N in place of O at the 180° domain wall on (010) in polar orthorhombic (Pca21) ZrO2, with the tetragonal pattern kept and the polar layers in register, charge -1, defect at (0.25, 0.75, 0.25) of the non-polar parent's cell, 3-fold O site, one defect per 54 Å² of wall, wall moving with oxygen staying in its cation tetrahedron by HSE06 on r2SCAN+rVV10 geometries (remark: not checked against measurements) → barrier for the same area of wall without the defect 0.041 eV
substitutional Y_Hf defect at the (010) 180° domain wall of Pca2_1 HfO2, in-register polar layers, tetragonal pattern unchanged, biaxial strain +1% normal to the polar axis, defect charge -1, non-polar parent-cell position (0, 0, 0), 1 defect/53 Å² of wall, oxygen not leaving its cation tetrahedron as the wall moves by LDA on r2SCAN+rVV10 geometries (remark: not checked against measurements; may be far too low, as this method favours a form midway through the step) → barrier for the same area of wall without the defect 0.255 eV